gas-phase reaction Zr(OMe)3(OEt) → Zr(OMe)3 + OEt | a collision-limit estimate on PBE0-D3(BJ) (remark: not checked against measurements) | log10(k∞,max/s⁻¹) at 200 °C: -29.4 | log10(k∞,max/s⁻¹) at 300 °C: -20.7 | log10(k∞,max/s⁻¹) at 400 °C: -14.6
gas-phase reaction Pt(acnac)2 → Pt(acnac) + acnac, acnac: 4-methylamino-3-penten-2-onato | a collision-limit estimate on PBE0-D3(BJ) (remark: not checked against measurements) | log10(k∞,max/s⁻¹) at 200 °C: -28.8 | log10(k∞,max/s⁻¹) at 300 °C: -19.9 | log10(k∞,max/s⁻¹) at 400 °C: -13.6
gas-phase reaction [TaH5]2 → 2 TaH5 | a collision-limit estimate on r2SCAN-D4//PBE0-D3(BJ) (remark: not checked against measurements) | log10(k∞,max/s⁻¹) at 200 °C: -14.5 | log10(k∞,max/s⁻¹) at 300 °C: -8.8 | log10(k∞,max/s⁻¹) at 400 °C: -4.8
the gas-phase reaction CH2Br2 → CH2Br + Br | a collision-limit estimate on PBE0-D3(BJ) (remark: not checked against measurements) | log10(k∞,max/s⁻¹) at 200 °C: -12.2 | log10(k∞,max/s⁻¹) at 300 °C: -7.0 | log10(k∞,max/s⁻¹) at 400 °C: -3.4
gas-phase reaction Hf(NH2)3(NMe2) → Hf(NH2)3 + NMe2 | a collision-limit estimate on PBE0-D3(BJ) (remark: not checked against measurements; a structure keeps a stray imaginary mode) | log10(k∞,max/s⁻¹) at 200 °C: -21.4 | log10(k∞,max/s⁻¹) at 300 °C: -14.4 | log10(k∞,max/s⁻¹) at 400 °C: -9.4
gas-phase reaction NbF4(NH2) → NbF4 + NH2 | a collision-limit estimate on CCSD(T)//PBE0-D3(BJ) (remark: not checked against measurements) | log10(k∞,max/s⁻¹) at 200 °C: -19.4 | log10(k∞,max/s⁻¹) at 300 °C: -12.8 | log10(k∞,max/s⁻¹) at 400 °C: -8.1
gas-phase reaction InHI2 → InHI + I | a collision-limit estimate on PBE0-D3(BJ) (remark: not checked against measurements) | log10(k∞,max/s⁻¹) at 200 °C: -13.0 | log10(k∞,max/s⁻¹) at 300 °C: -7.8 | log10(k∞,max/s⁻¹) at 400 °C: -4.2
gas-phase reaction MoCpH(CO)3 → MoH(CO)3 + Cp | a collision-limit estimate on r2SCAN-D4//PBE0-D3(BJ) (remark: not checked against measurements) | log10(k∞,max/s⁻¹) at 200 °C: -30.4 | log10(k∞,max/s⁻¹) at 300 °C: -21.4 | log10(k∞,max/s⁻¹) at 400 °C: -15.1